Calculated properties

optPBE-vdW run on PdPtZr3Hf3 (R3) finished: atomic volume = 20 Å³/atom
rev-vdW-DF2 run on ReSn3S2Se6 (P3m1) finished: atomic volume = 24 Å³/atom